Y3Fe4Ni2Ge3Si3 [Imm2]; DFT-r2SCAN; formation energy per atom -0.59 eV atom⁻¹